Ca1 Fe1 N4 Nb2 [Cmcm, orthorhombic]; r²SCAN; average Bader volume per Ca atom: 11.0 Å3; average Bader volume per Fe atom: 8.9 Å3; average Bader volume per Nb atom: 10.8 Å3; average Bader volume per N atom: 12.2 Å3
Ba1 F6 La1 [P1̄, triclinic]; r²SCAN; average Bader charge of Ba: 1.75 e; average Bader charge of La: 2.39 e; average Bader charge of F: -0.69 e
F6 Mg1 Rb1 Ti1 [Imma, orthorhombic]; r²SCAN+U; Js: 0.084 T
Cr3 W1 [P4/mmm, tetragonal]; r²SCAN; volume: 13 Å^3/atom
As1 La8 Sb4 Te3 [R3̄m, rhombohedral], Sb-121 Moessbauer spectrometry; r²SCAN+rVV10; average isomer shift relative to InSb: 1.16 mm/s
C2 Ga1 V5 [Immm, orthorhombic]; r²SCAN; optical absorption per unit volume of a small spherical particle in water between 400 and 700 nm: 13 μm²/μm³; optical absorption per unit volume of a small spherical particle in water between 700 and 1350 nm: 4.7 μm²/μm³
Ba2 Cu6 P3 [P6̄2m, hexagonal]; r²SCAN; E_f: -0.5 eV per atom
Bi1 Mg3 Rh1 [Pmma, orthorhombic]; r²SCAN; CIELAB lightness: 77; a* value: 3; color parameter b*: -2; C* (CIELAB color): 4
Mg3Ga4Ge2 [P-62m]; r²SCAN; unscreened plasma energy of the conduction electrons: 5.89 eV; smallest principal value of unscreened ħω_p: 5.74 eV; energy of the lowest-lying plasmon: 14.25 eV; plasmonic figure of merit −ε′/ε″ at 633 nm: 0.08; solar absorptance αs (opaque): 32 %; luminous transmittance of a 10 nm thick film: 8 %
AuTc(PO4)2 [P-1]; r²SCAN; average Bader charge of Au: 1.04 e; average Bader charge of Tc: 2.30 e; average Bader charge of P: 3.88 e; average Bader charge of O: -1.39 e
F1 K1 Nb2 O6 Sr1 [Immm, orthorhombic]; r²SCAN; second-order elastic constant C44: 35.5 GPa; second-order elastic constant C55: 16.0 GPa; second-order elastic constant C66: 67.1 GPa
Ga1 La1 Ni1 Rh1 [R3m, rhombohedral]; r²SCAN; average Bader charge of La: 1.45 e; average Bader charge of Ni: -0.46 e; average Bader charge of Rh: -1.05 e; average Bader charge of Ga: 0.06 e
La1 Rh1 Zn1 [C2/m, monoclinic]; r²SCAN; occupation n_3d per Zn atom: 10; DOS-weighted average of E − EF over occupied Zn 3d states: -7.24 eV
K1 Nb1 O6 Y2 [C2/m, monoclinic]; r²SCAN; E_f: -3.3 eV per atom
C18H24N4O8S2 [P-1]; r²SCAN+rVV10; second-order elastic constant C11: 28.8 GPa; second-order elastic constant C12: 16.3 GPa; second-order elastic constant C13: 15.6 GPa; second-order elastic constant C22: 24.9 GPa; second-order elastic constant C23: 11.1 GPa; second-order elastic constant C33: 26.4 GPa
C₃H₁₄FGe₂InN₂O₇ [P1̄, triclinic]; r²SCAN+rVV10; electron effective mass at 4° from the b axis: 0.50 m_e; effective electron mass at 2° to the a direction: 0.60 m_e; effective electron mass along c*: 1.6 m_e
Sb3 Sr2 Zn2 [C2/m, monoclinic]; r²SCAN+rVV10; electron band mass: 0.26 m_e
Ir1 Ni1 P2 Sr1 [I4̄m2, tetragonal]; r²SCAN; volume: 18 Å^3/atom
Ag1 Al1 Ba2 Mg6 [R3̄m, rhombohedral]; r²SCAN; imaginary part of the dielectric constant due to interband transitions at 0.5 eV: 45; imaginary part of the dielectric constant due to interband transitions at 0.75 eV: 50; imaginary part of the dielectric constant due to interband transitions at 1 eV: 39; imaginary part of the dielectric constant due to interband transitions at 1.25 eV: 36; imaginary part of the dielectric constant due to interband transitions at 1.5 eV: 27; imaginary part of the dielectric constant due to interband transitions at 2 eV: 21
Ga2 Ni2 Zn1 [P3̄m1, trigonal]; r²SCAN; Vzz(Zn): 7.94 ×10²¹ V/m²; EFG asymmetry parameter η at the Zn site: 0.00; abs(CQ) for Zn: 23.4 MHz; position of the highest-frequency peak in the zinc NQR spectrum: 7.02 MHz; Vzz(Ga): -8.49 ×10²¹ V/m²; EFG asymmetry parameter η at the Ga site: 0.00
In2 Ir1 Pt2 Sc5 [P4/mbm, tetragonal]; r²SCAN; CIELAB lightness: 79; a* value: 1; color parameter b*: 4; C* (CIELAB color): 4
AlTe (aluminum monotelluride) [C2/m, monoclinic]; r²SCAN+rVV10; in-plane electron effective mass: 0.53 m_e; electron effective mass for density of states calculations: 1.6 m_e; effective conduction band density of states (300 K): 4.8e+19 cm^-3; energy of the next conduction band above the lowest one: 0.07 eV; effective mass of a hole (m*h): 0.47 m_e; in-plane mh*: 0.49 m_e
K3 O6 Sc1 Y2 [C2/m, monoclinic]; r²SCAN; occupation n_2p per O atom: 5.1; barycentre of the filled part of the O 2p band referenced to the valence band edge Ev: -1.14 eV
C₄H₈N₆O₂ [P2₁/c, monoclinic]; r²SCAN+rVV10; E_f: -0.4 eV per atom